DFT-PBEsol predicts that a neutral Hf vacancy in Hf3Ti2Pt3 [P6_3/mcm, no. 193] (supercell of 32 atoms) has a density of states within about 0.4 eV of the Fermi energy of 0.977 states/eV per atom.

DFT (r2SCAN) gives a neutral La vacancy in MgLa2Ni4Sb3 [P-4m2] (30-atom cell) a density of states within about 0.4 eV of the Fermi energy of 0.586 states/eV per atom.